Calculated properties

rev-vdW-DF2 run on amorphous SiO₂ with 4.1 OH/nm², band of the rock of CH3 bonded to Si (the highest in wavenumber of 3 such; 2 modes per cell) at the reacting site after the step O-H* + SiMe3(OMe) → O-SiMe2(OMe)* + CH4, 1.5 nm² per periodic cell (remark: not checked against measurements; one small patch, and a learned potential made the glass; the product may have lower forms) finished: infrared intensity (per cell, field normal to the surface) = 47 km/mol
DFT-PBEsol run on amorphous InGaZnO₄ with 6.9 OH/nm², band of the torsion of OH bonded to Mo (mixed with the bend of OH bonded to Mo; one mode per cell) at the reacting site after the step O-MoO2Cl* + H2O → O-MoO2(OH)* + HCl (earlier: MoO2Cl2 binds at O-H and loses Cl as HCl), 1.2 nm² per periodic cell (remark: not checked against measurements; one small patch, and a learned potential made the glass; the product may have lower forms; rough, from few k-points) finished: infrared intensity (per cell, summed over both in-plane directions) = 180 km/mol
r2SCAN+rVV10 run on (2×1) Si(001) with H termination everywhere else, band of the antisymmetric Ge-H stretch of GeH3 bonded to Sn (2 modes per cell) at the reacting site after the step Ge2H6(g) → GeH3* + GeH3* (at the two atoms of one dimer (bare Si and bare Sn)), 2.4 nm² per periodic cell (remark: not checked against measurements; the product may have lower forms) finished: infrared intensity (per cell, field normal to the surface) = 11 km/mol
DFT-PBEsol run on bare Mo(110), band of the bend of CH bonded to two C and two Mo (mixed with the C-C stretch of CH bonded to two C and Mo; skeletal bend at CH bonded to two C and two Mo; the 2nd highest in wavenumber of 3 such; one mode per cell) at the reacting site after the step aniline → NHPh* + H* (aniline dissociates at a bond to H), 1.1 nm² cell (remark: not checked against measurements; the product may have lower forms) finished: infrared intensity (per cell, field normal to the surface) = 0.3 km/mol
rev-vdW-DF2 run on bare iridium (111) substrate, band of the rock of CH3 bonded to N (the 4th highest in wavenumber of 4 such; 5 modes per cell) at the reacting site after the step Hf(NMe2)4 → Hf(NMe2)3* + NMe2*, 1.0 nm² per periodic cell (remark: not checked against measurements; the product may have lower forms) finished: infrared intensity (per cell, field normal to the surface) = 2.1 km/mol
r2SCAN+rVV10 run on β-Si₃N₄(0001) surface terminated with 6.0 NH₂ and 6.0 NH per nm², band of the scissor of NH2 bonded to Si (2 modes per cell) at the reacting site after the step N-H* + SiPh(OMe)3 → N-SiPh(OMe)2* + MeOH, 1.5 nm² per periodic cell (remark: not checked against measurements; the product may have lower forms) finished: infrared intensity (per cell, field normal to the surface) = 29 km/mol
rev-vdW-DF2 run on (2×1) reconstruction of clean Ge(001), band of the antisymmetric deformation of CH3 bonded to Si (2 modes per cell) at the reacting site after the step SiH3CH3(g) → SiH2CH3* + H* (at the two atoms of one dimer (bare Ge and bare Ge)), 2.6 nm² per periodic cell (remark: not checked against measurements; the product may have lower forms) finished: infrared intensity (per cell, field normal to the surface) = 4.0 km/mol